We ran r2SCAN+rVV10 on OCH3 adsorbed on α-cristobalite SiO2(101) with 4.9 single silanols per nm² (coverage 0.61 per nm², intact) (remark: this method missed its lab check) and found that its binding energy to the surface (negative if bound) is -0.54 eV.